Computed values

## Nb₅Pt [No. 12]
WC results
density of electronic states g(E) within roughly 0.2 eV on either side of the Fermi level: 0.814 states/eV per atom

## PbCdS₂ [No. 122]
r2SCANh results
calculated direct gap E_g,dir: 2.593 eV

## ordered NaTa₀.₅Nb₀.₅O₃ [No. 44]
AM05 results
remark: doubtful
hole effective mass (harmonic mean over directions): 1.585 m_e

## MnAu₅Sb [No. 123]
OFR2 results
density of electronic states g(E) within roughly 0.2 eV on either side of the Fermi level: 0.411 states/eV per atom
spin polarisation of the electronic states near the Fermi level: -15.30 %
largest atomic spin magnetic moment: 4.155 Bohr magnetons

## Zr₆CAs [No. 148]
SevenNet-0 (machine-learned potential) results
V/N: 20 A^3/atom

## CaMgGe [No. 189]
SOGGA11 results
C33: 84.88 GPa
C44: 35.45 GPa
median of the optical transition energies: 2.253 eV
Poisson's ratio from the Hill-averaged bulk and shear moduli: 0.156
polycrystalline P-wave velocity: 5.444 km/s
S-wave velocity of the polycrystalline material: 3.475 km/s

## Tl3Ga5C6 [Pm]
mTASK results
calculated bandgap energy: 0.0 eV

## ordered Cd₀.₂Mg₀.₈Se₀.₂Te₀.₈ [No. 44]
SevenNet-l3i5 (machine-learned potential) results
lowest zone-centre optic mode frequency (negative when imaginary): 33.26 cm⁻¹